Compound, System, Functional, Remark, O 1s binding energy shift with respect to the same atom without the defect [eV]
amorphous SiO2 on amorphous InGaZnO4 (model 2), "O atom (bonded to 1 Zn at 1.90 Å, 1 Mg at 1.96 Å and 1 In at 2.07 Å; bonded to the added Mg; 2.1 Å into the amorphous InGaZnO4 from the interface) at Mg on Ga's site with added H (charge 0; 3.3 Å into the amorphous InGaZnO4 from the interface) in a stack", HSE06 ΔSCF, atoms' shifts narrowly missed their lab check; one small model of the interface, -0.63